Simulation summary

Crystal & Space group & Case & Method & Remark & Result \\
\hline
trigonal Zr4TiNbN6 & P3m1, trigonal & neutral N vacancy (site 6 of 6), 48-atom host supercell & r²SCAN & - & mean outward relaxation of the nearest neighbours around the defect 0.035 angstrom; maximum atomic displacement in the host lattice 0.125 angstrom \\
orthorhombic SiO2 & Ibam, orthorhombic & Ir replacing Si (site 1 of 2), 16.7% Ir-doped & BEEF-vdW & - & computed gap between the highest occupied and lowest unoccupied levels 0.227 eV \\
monoclinic In5Se6 & C2/m, monoclinic & - & MVS & - & DOS near EF (about ±0.4 eV) 0.226 states/eV per atom \\
monoclinic Rb2MoO4 & - & Cl replacing O (site 1 of 3), site fraction 1/16 & r²SCAN & doubtful: two programs disagree under PBEsol & largest on-site spin moment 0.673 μ_B \\
monoclinic Pb3SnS4 (010) & C2/m, monoclinic & 8.3 Å thick film & MACE-MPA-0 (machine-learned potential) & - & surface energy per unit area 0.17 J/m2 \\
orthorhombic LaY4P5 (010) & Immm, orthorhombic & 11.4 Å thick film & optB88-vdW & doubtful: it includes the strain energy of another functional's geometry & surface energy per unit area 0.92 J/m2 \\
BaIrPdIn2 & P4/nmm & - & HSE & - & DOS near EF (about ±0.2 eV) 0.451 states/eV per atom \\
orthorhombic TaPd2 & Immm, orthorhombic & vanadium replacing Pd, site fraction 1/18 & SevenNet-l3i5 (machine-learned potential) & - & substitutional energy 0.60 eV \\
trigonal MgYAu2Zn2 (11-20) & P-3m1, trigonal & 6.7 Å thick film & LDA & doubtful: it includes the strain energy of another functional's geometry & surface energy per unit area 1.71 J/m2 \\
trigonal ScCo2ZnGe2 (11-20) & P-3m1, trigonal & 5.9 Å thick film & GGA-PBEsol & - & workfunction 4.53 eV \\
trigonal Pd2P & P31m, trigonal & neutral P vacancy (site 2 of 2), supercell size: 27 atoms, chemical potential limit: P-rich & HSE & doubtful: it includes the strain energy of another functional's geometry & E_form -0.45 eV \\
V16CdIr15 & I4/mmm & - & AM05 & - & DOS near EF (about ±0.4 eV) 0.968 states/eV per atom \\
LaPtPdAl2 & P4/nmm & (100) surface, 8.7 Å film & HSE12s & doubtful: it includes the strain energy of another functional's geometry & surface energy per unit area 1.29 J/m2 \\
La2NiCuGe4 & C2 & Si substituting for Ge (site 2 of 4), 1 in 16 & HSE & - & DOS near EF (about ±0.4 eV) 0.261 states/eV per atom \\
monoclinic FeCo2Ni4 & Cm, monoclinic & - & r²SCAN & - & magnetization M 1.33 Bohr magnetons per atom \\
tetragonal TiVCrMn (110) & P4mm, tetragonal & 10.2 Å thick film & GGA-PBEsol & - & workfunction 4.62 eV \\
orthorhombic BiGaO3 (010) & Pmc21, orthorhombic & 11.8 Å thick film & r²SCAN & - & EA 3.75 eV \\
orthorhombic Mn3Fe2Co & Cmm2, orthorhombic & - & MEAM (force field) & without LO-TO splitting & maximum zone-center phonon frequency (no LO-TO splitting) 261 1/cm \\
trigonal Y3IrPdAgIn3 & P3, trigonal & Sn replacing In, site fraction 1/9 & HSE & - & DOS near EF (about ±0.4 eV) 0.382 states/eV per atom \\
tetragonal Pt8In2P & P4/mmm, tetragonal & - & HSE & - & DOS near EF (about ±0.4 eV) 0.371 states/eV per atom \\
tetragonal Y3Cu2Al & P4/mmm, tetragonal & - & SevenNet-0 (machine-learned potential) & - & enthalpy of formation -0.31 eV atom⁻¹ \\
monoclinic HfTiGe2O8 & P2, monoclinic & neutral O vacancy (site 3 of 4), 24-atom supercell, referenced to the pure elements & r2SCAN+D3(BJ) & - & E_form 4.37 eV \\
α-NiMoO4 & - & Ir replacing Mo (site 2 of 2), site fraction 1/4 & r²SCAN & - & lattice parameter along the a axis 9.540 angstrom; b-axis lattice constant 8.647 angstrom; unit cell dimension c 7.694 angstrom; average distance from the dopant site to its 4 nearest neighbors 1.886 angstrom; ΔV/V (per-atom volumes) -0.633 % \\
cubic MgTiIrGa & F-43m, cubic & - & HSE & - & computed VBM–CBM gap 1.65 eV \\